First-principles data

| crystal | symmetry | system | theory | remark | result |
|---|---|---|---|---|---|
| Ga2AlB2P5 | Cm | tin substituting for gallium (site 2 of 2), 1 in every 10 substituted | PET-OMat-S (machine-learned potential) | - | ΔE_sub 1.3 eV |
| bismuth niobium oxide BiNbO4 | P-1 | - | DFT-r2SCAN | doubtful: it includes the strain energy of another functional's geometry | formation enthalpy -2.3 eV atom⁻¹ |
| Fe7Co | R-3m | - | DFT (LDA) | - | average DOS within approximately ±0.4 eV of the Fermi level 0.978 states/eV per atom; spin polarization P close to the Fermi level 15.48 %; largest atomic spin magnetic moment 2.434 μB |
| indium gallium selenide InGaSe3 | C2/m | nanosheet, N = 2 layers | rVV10 | - | electron affinity (EA) 5.5 eV |